{"formula": "HfZr4C2N3", "sg": "I4mm", "xc": "HISS", "density of states within about 0.4 eV of the Fermi energy [states/eV per atom]": 0.202}